Computed values

amorphous indium-zinc oxide (1:1 In:Zn), O atom (bonded to 2 In and 1 Zn; to 2 In and 2 Zn without the defect; 3.03 Å from the defect) at an O vacancy holding one H (charge +1; as H on metal; the missing O was bonded to 1 In and 3 Zn; nearest metals Zn at 1.9 Å, Zn at 2.0 Å, Zn at 2.2 Å, In at 2.4 Å and Zn at 3.0 Å) by DFT (r2SCAN) (remark: such values missed their lab check; a learned potential made the glass) => ¹⁷O QCC (C_Q) 3.81 MHz, η (EFG) 0.39